Simulation summary

When PbRbI2Br (space group Pmmm) is calculated with PBE0@PBE, the calculated band-gap energy is 3.55 eV.
We ran rev-vdW-DF2 on W2TeO9 (space group P4/mmm) and found that its calculated band-gap energy is 0.16 eV.